At the DFT-LDA level, TiCrNiAl (F-43m) shows a cell volume per atom of 12.4 A^3/atom.

At the GGA-PBEsol level, CaAs2O6 (P-31m) shows a highest Γ-point phonon frequency of the simulation cell of 728.5 1/cm.

According to GGA-PBEsol, SrZrF6 (strontium hexafluorozirconate) (Fm-3m) has a wavenumber of the lowest-lying optical phonon at the Brillouin zone centre (negative if imaginary) of 29.66 1/cm, an average electronic part of the relative permittivity of 1.924, a direction-averaged n(0) of 1.387 and a Δn (ne − no) of 0.000.

At the GGA-PBEsol level, CuTlI4 (I-4) shows an elastic tensor component C13 of 7.65 GPa, an elastic tensor component C33 of 17.83 GPa, an elastic tensor component C44 of 8.08 GPa, a ν_VRH of 0.232, a longitudinal acoustic velocity (polycrystalline average) of 1.683 km/s and a transverse sound velocity vt of the polycrystalline aggregate of 0.994 km/s.

At the r2SCAN-L level, Cd3S2Se (Immm) shows a cell volume per atom of 21.4 A^3/atom.

At the r2SCAN meta-GGA level, MgCdZnO3 (P-3m1) (-2% uniaxial strain along [0001]) shows a mean transverse strain ε_trans of 0.582 %.

According to CHGNet 0.3.0 (machine-learned potential), W2AuPd3 (Pmm2) (+0.8% uniaxial strain along [001]) has a wavenumber of the lowest-lying optical phonon at the Brillouin zone centre (negative if imaginary) of 36.87 1/cm.

At the SevenNet-0 (machine-learned potential) level, Sb3GaP4 (Pm) (remark: without LO-TO splitting) shows a top zone-centre optical mode of 326 1/cm.